First-principles data

r2SCAN+rVV10 run on MoFe₁₂Bi₁₄O₄₂ (No. 5) finished: magnetic moment per atom = 0.0 Bohr magnetons per atom
r²SCAN run on Mo2B2O9 (Pm) finished: magnetic moment per atom = 0.0 Bohr magnetons per atom
r²SCAN run on Ti₂SiN₄ (No. 227) finished: magnetic moment per atom = 0.0 Bohr magnetons per atom
r2SCAN+rVV10 run on TeSO (P-1) finished: magnetic moment per atom = 0.0 Bohr magnetons per atom
r2SCAN+rVV10 run on InScPt₂Te₅ (No. 140) finished: magnetic moment per atom = 0.0 Bohr magnetons per atom
r2SCAN+rVV10 run on InFeBiTe₄ (No. 129) finished: magnetic moment per atom = 0.0 Bohr magnetons per atom
r2SCAN+U run on InMnYO₅ (No. 14) (remark: the magnetic order is undecided) finished: magnetic moment per atom = 0.4 Bohr magnetons per atom
r²SCAN run on Ti₂HfN₄ (No. 166) finished: magnetic moment per atom = 0.0 Bohr magnetons per atom
r²SCAN run on ScNbVMn3 (P63mc) finished: magnetic moment per atom = 0.6 Bohr magnetons per atom
r²SCAN run on VBaC (No. 99) (remark: the magnetic order is undecided) finished: magnetic moment per atom = 0.0 Bohr magnetons per atom
r²SCAN run on Mn₃Zr₂Ge (No. 194) finished: magnetic moment per atom = 0.0 Bohr magnetons per atom
r²SCAN run on IrMgLiH₆ (No. 215) finished: magnetic moment per atom = 0.0 Bohr magnetons per atom